LAK on r2SCAN geometries gives a Ga atom (bonded to 4 O; 3.70 Å from the defect) at an O vacancy (charge +2; the missing O was bonded to 2 In and 1 Ga; nearest metals Ga at 2.1 Å, In at 2.2 Å, In at 2.4 Å, Ga at 2.9 Å and Ga at 3.4 Å) in amorphous In-Ga-O with In:Ga = 1:2 (remark: such values missed their lab check; a learned potential made the glass; the sign means little, as η is near 1) a C_Q(⁷¹Ga) of -15.3 MHz.
rev-vdW-DF2 predicts that free-standing InSe monolayer with an Ag adatom (remark: a carrier spreads over the cell; such values missed their lab check) has an E(+/0) - E_VBM of 1.02 eV, an E_CBM - E(+/0) of 0.44 eV and a (+1/0) transition level referenced to vacuum of -5.14 eV.
HSE gives Au_C in diamond (C) (charge -1, spin 1, about C3v symmetry, nucleus: C with 4 C at 1.48 to 1.57 Å, 2.55 Å from the atom with the most spin, mean of 3 alike) a smallest-magnitude principal value of the ¹³C hyperfine tensor of 4.42 MHz, an A(¹³C) principal value (second largest in magnitude) of 4.80 MHz, a largest-magnitude principal value of the ¹³C hyperfine tensor of 6.82 MHz and a core-polarization contribution to the ¹³C isotropic hyperfine coupling constant of -0.32 MHz.
HSE gives polar orthorhombic (Pca21) HfO2 with Y on 3.12% of the cation sites and V on 3.12% of the cation sites (stress-free, one quasi-random Hf30YVO64 cell) (remark: not checked against measurements) a one third of the trace of the optical dielectric tensor of 4.46.